DFT results

We ran r²SCAN on Ti3BBi in Cmcm and found that its mean atoms-in-molecules (AIM) charge on Ti is 1.20 e, its mean atoms-in-molecules (AIM) charge on B is -2.16 e and its mean atoms-in-molecules (AIM) charge on Bi is -1.44 e.
When Au$_4$Cu$_2$Pd$_5$ in C2/m, no. 12 is calculated with r²SCAN, the mean atoms-in-molecules (AIM) charge on Pd is -0.02 e, the mean atoms-in-molecules (AIM) charge on Cu is 0.36 e and the mean atoms-in-molecules (AIM) charge on Au is -0.15 e.
We ran r2SCAN+rVV10 on VCu$_2$Fr$_2$Te$_4$ in C222, no. 21 and found that its mean atoms-in-molecules (AIM) charge on Fr is 0.76 e, its mean atoms-in-molecules (AIM) charge on Cu is 0.20 e, its mean atoms-in-molecules (AIM) charge on V is 1.16 e and its mean atoms-in-molecules (AIM) charge on Te is -0.77 e.
When Ag$_5$La$_4$Sr in P4/mmm, no. 123 is calculated with r²SCAN, the mean atoms-in-molecules (AIM) charge on Sr is 1.28 e, the mean atoms-in-molecules (AIM) charge on La is 1.33 e and the mean atoms-in-molecules (AIM) charge on Ag is -1.32 e.